DFT results

r2SCAN predicts that a neutral native Sr interstitial (Sr_i) in Sr2IrNi (space group R3m) (calculated in a cell of 28 atoms) has a density of states within about 0.4 eV of the Fermi level of 1.016 states/eV per atom.